Simulation summary

tetragonal YPO$_4$ (yttrium phosphate) (space group I4$_1$/a) by r2SCAN (remark: the crystal is unstable) => energy released on reaction with ice 0.13 eV per molecule